Simulation summary

[r2SCAN-D4//ωB97X-D3(BJ)] gaseous SnH2Br2, name: dibromodihydridotin (remark: not checked against measurements): adiabatic ionization energy (AIE) = 9.77 eV, electron affinity at the fixed neutral geometry = 0.20 eV, EA_ad = 1.70 eV, anion vertical electron detachment energy (VEDE) = 3.02 eV
[PBE0-D3(BJ)] gas-phase reaction AlH2(nPr) → AlH2 + nPr: initial-state Al-C bond length for the ligand that is lost = 1.959 angstrom, summed Wiberg-Mayer bond order to the departing ligand = 0.84, relaxed force constant (1/compliance constant) of the scissile bond = 220 N/m, total Bader charge of the departing ligand in the reactant complex = -0.74 e, ΔE_elec for dissociation into unrelaxed fragments = 359 kJ/mol
[HSE06] V_O defect in the interface region of a-HfO2 on a-Al2O3, 3.1 Å into the amorphous Al2O3 from interface 2, at a site bonded to 3 Al, Fermi level at the VBM of amorphous HfO2, against O2 molecules (remark: one site in one model; the defect moves or rebonds away from this site; not converged with the cell's size; a lower structure may be missing; not checked against measurements): ΔH_f (q = +2) = -1.67 eV
[TASK] interstitial O near the a-HfO2/a-InGaZnO4 interface, 1.4 Å into the amorphous InGaZnO4 from interface 1, bonded to 1 O at charge +2, bonded to 1 Ga + 3 Zn at charge -2 (remark: one site in one model; shallow levels aren't counted; includes a wider rearrangement of the stack; the defect moves or rebonds away from this site): most stable defect charge state with the Fermi energy at the amorphous InGaZnO4 valence-band edge = 2 e, q(E_F = E_CBM), a-InGaZnO4 = -2 e
[HISS] interstitial O in amorphous In-Ga-Zn oxide (In:Ga:Zn = 3:2:1), at a site where it rests at charge 0 as a peroxide ion, with O bonded to Ga at 1.89 Å, Ga at 2.06 Å, and O bonded to Ga at 2.08 Å, In at 2.15 Å, In at 2.34 Å, Fermi level at the conduction band minimum, against ½O2 (remark: a learned potential made the glass; not checked against measurements, and a related check on crystals missed; a single hole may be bound too weakly; one site in one model): charged-state formation energy (q = -1) = 0.04 eV
[HSE06] O dangling bond (backed by one Si) with added H near the interface of SiO2 on Si0.75Ge0.25(110) strained to Si, 5.8 Å into the amorphous SiO2 from interface 1 (remark: one site in one model; a lower structure may be missing; this method missed its lab check): ΔE(passivation) with H2 molecules as the source or sink of atoms, for ε_F at midgap in Si0.75Ge0.25 (negative values exothermic) = -2.06 eV
[RPBE] Al2Y [#227], yttrium-on-aluminum-site plus aluminum monovacancy pair (remark: the same calculation in r2SCAN missed its lab check on diffusion in compounds): E_m = 1.28 eV, E_a of diffusion including the defect formation energy, stoichiometric compound at 300 °C = 4.10 eV
[RPBE//rev-vdW-DF2] Mo(cyclo-C(CHCH3)CHCHCHCHCH)* → Mo* + cyclo-C(CHCH3)CHCHCHCHCH* on Mo(111) (remark: a much lower path may exist; an earlier saddle may be higher; no saddle, and the path may rise further): maximum energy along the proposed reaction path, relative to the adsorbed reactant = 1.66 eV